1. NbCuZnIn [Pmmm]: DFT-r2SCAN mean atomic volume 16 Å3/atom
2. CsKIn2I8 [R-3]: r2SCAN+rVV10 hole effective mass in the ab plane 3.5 m₀, hole mass parallel to the c-axis 4.3 m₀
3. Ba2AmZrO6 [P4/mmm]: DFT-r2SCAN VB1–VB2 splitting in the spin channel of the VBM 0.64 eV
4. Ta3SiS6 [P63/mcm]: DFT-r2SCAN formation energy from the elements -1.0 eV per atom